First-principles data

compound; symmetry; system; theory; remark; electron effective mass [mₑ]
MgS; Cm; -; DFT-PBEsol; -; 0.25
AsP₅; Cm, monoclinic; nanosheet, layer count 1; r2SCAN+rVV10; -; 0.20
BiAsS3; Pnma; -; HISS; -; 0.26
Cs₂PbSbH; P2₁/m, monoclinic; -; rMS-RPBEl; -; 0.18
CaPb₂SnTe₂S₂; P2/m, monoclinic; -; DFT-HSE06; doubtful; 0.19
NiCl₂; P6₃mc, hexagonal; nanosheet, 2-layer; MS2; doubtful; 1.39
Te₂Se; R3m, rhombohedral; nanosheet, 2-layer; r2SCAN+D3(BJ); -; 0.11
Cs₂AlF₅; P4/mmm, tetragonal; -; DFT-PBEsol; -; 0.61
GaSe₂; P-1, triclinic; nanosheet, 4-layer; HISS; -; 0.29
CdCl₂; R-3m, rhombohedral; nanosheet, 5-layer; rev-vdW-DF2; -; 0.36
ordered RbI₁.₇₅Cl₀.₂₅; Amm2, orthorhombic; -; DFT-PBEsol; -; 0.65
ordered CdTe₀.₅Se₀.₅; Pmc2₁, orthorhombic; -; DFT-PBEsol; -; 0.05
MoTe2; P-6m2; -; DFT-HSE06; doubtful; 0.52
H₄MnS₂Cl₂; C2/m, monoclinic; -; r2SCAN+D3(BJ); -; 1.24
Li₂TlICl₂; I-42m, tetragonal; -; WC; -; 0.45
Al₂Se₅; C2/m, monoclinic; -; HSE06+D3; -; 0.28
AlAsSiS; P3m1, trigonal; nanosheet, layer count 1; r2SCAN+D4+SOC; -; 0.68
Al₂Se₃; P3m1, trigonal; -; rVV10; -; 0.35
RbKSe₅; Cm, monoclinic; -; rev-vdW-DF2; -; 0.57
SrNiH₆; R-3m, rhombohedral; -; DFT-HSE06; -; 0.41
NaBeP; P4/nmm, tetragonal; -; r2SCAN+D4; doubtful; 0.45
Ba₄S₃O; P-43m, cubic; -; DFT-HSE06; -; 0.41
Pb₅S₂I₆; C2/m, monoclinic; nanosheet, 3-layer; vdW-DF-cx; -; 0.39
V₂MnBr₆; C2/m, monoclinic; nanosheet, 2-layer; SOGGA; "not the ground state; doubtful: the gap is so narrow that the bands may be inverted"; 1.36